First-principles data

Within HSE06 with spin–orbit coupling, p-type conduction in Sb2Se3 (#43) is found to have a Seebeck coefficient at 600 K and a carrier concentration of 1e+18 cm⁻³ of 361 μV K⁻¹, a Seebeck coefficient at 600 K and a carrier concentration of 1e+19 cm⁻³ of 344 μV K⁻¹, a Seebeck coefficient at 600 K and a carrier concentration of 1e+20 cm⁻³ of 195 μV K⁻¹ and a Seebeck coefficient at 600 K and a carrier concentration of 1e+21 cm⁻³ of 87 μV K⁻¹. Within r2SCAN, Ga3InO6 (#2) is found to have a highest phonon frequency ω_max of 788 1/cm, a frequency of the uppermost LO branch as q → 0 of 779 1/cm, an average phonon wavenumber of 376 1/cm, a θD (from mean phonon frequency) of 721 K, a largest frequency gap in the phonon band structure of 0 1/cm and a zero-point energy of 69.9 meV per atom. Within HSE06 with spin–orbit coupling, p-type conduction in PtS (#84) is found to have a Seebeck coefficient at 600 K and a carrier concentration of 1e+18 cm⁻³ of 778 μV K⁻¹, a Seebeck coefficient at 600 K and a carrier concentration of 1e+19 cm⁻³ of 579 μV K⁻¹, a Seebeck coefficient at 600 K and a carrier concentration of 1e+20 cm⁻³ of 382 μV K⁻¹ and a Seebeck coefficient at 600 K and a carrier concentration of 1e+21 cm⁻³ of 188 μV K⁻¹. Within r2SCAN, ZnBa2Se2F2 (#115) (remark: signs depend on the cell's orientation) is found to have a piezo constant e15 of 0.01 C/m2 and a piezo constant e31 of -0.04 C/m2.